The initial uptake of (cyclopentadienyl)trimethoxohafnium after the inhibitor acetylacetone (enol) (100 Pa; a layer with a one-molecule gap in each cell wherever it stays) on bare tungsten(110) versus amorphous SiO₂, OH coverage 4.1 nm⁻² (precursor partial pressure 10 Pa) was studied in transition-state theory on optB88-vdW//r2SCAN+rVV10 (no better than guessing on published processes) (remark: r2SCAN+rVV10 missed its lab check on sticking probabilities; first steps on ideal surfaces, not a film's selectivity; one patch of a glass that a learned potential made; the limits are for a further step that takes 1 s or no time; the slab has a lower form; this approach missed its lab check on selectivity; uptake on W(110) is rough), where its lower bound on log10(r_uptake on W(110) / r_uptake on SiO₂) at 150 °C equals -1.1 and its upper limit of log10(R_W(110)/R_SiO₂) for uptake at 150 °C equals 0.0.